Computed values

Compound & Space group & Functional & Bulk modulus [GPa] \\
\hline
Mn16Rh15GaSi16 & Cm, No. 8 & PBEsol & 167 \\